Crystal, Space group, System, Functional, Result
Tl2TeCl6, Fm-3m, -, r²SCAN+rVV10, formation energy -1.03 eV/atom
TaAu3, I4/mmm, -, r²SCAN+rVV10, density 18.80 g/cm³; energy above competing phases 99 meV/atom; cohesive energy 4.85 eV/atom; states at Fermi level 0.35 per eV per atom
Y2NbC2, P-3m1, -, vdW-DF3-opt2, formation energy -0.50 eV/atom
ZnInAl3As4Se, R3m, temperature: 300, "Boltzmann equation in PET-MAD, on a structure that the potential relaxed and DFT didn't", "mean lattice thermal conductivity at 300 K by the Boltzmann equation in a learned potential 15.78 W/(m K); lattice thermal conductivity in its best direction at 300 K by the Boltzmann equation in a learned potential 19.53 W/(m K); lattice thermal conductivity in its worst direction at 300 K by the Boltzmann equation in a learned potential 8.28 W/(m K); ratio of the best direction's lattice thermal conductivity to the worst's at 300 K by the Boltzmann equation in a learned potential 2.36; mean lattice thermal conductivity with one isotope of each element at 300 K by the Boltzmann equation in a learned potential 15.93 W/(m K); mean width of the phonons, as a share of their frequency, at 300 K by the Boltzmann equation in a learned potential 0.73 %"
Be2PH, Pm, -, TASK, theoretical band gap 3.04 eV
ErLuH2O2, P-4m2, (112) face, r2SCAN meta-GGA, surface energy 1.21 J/m2
gamma-SeO2, Pmc21, (100) surface, r²SCAN+rVV10, surface energy 0.59 J/m2
AgMg2InSe4, Cm, -, r²SCAN+rVV10, volume 26.7 Å³/atom
LaSbSiO6, P312, -, HSE06 hybrid DFT, theoretical band gap 5.91 eV
Cs3Al3OSe4S, P2_1/c, -, r2SCAN meta-GGA, density 3.67 g/cm³; energy above competing phases 85 meV/atom; cohesive energy 4.00 eV/atom
Li2ZnTe2, Fdd2, carriers: both, "HSE06 with spin-orbit coupling where it matters, over all directions", mean electron effective mass 0.46 m_e
CaAg2Si2, Pmma, -, r2SCAN meta-GGA, "phonon-limited resistivity at 300 K along the best direction in r2SCAN, with any correction for spin-orbit coupling 15.15 μΩ cm"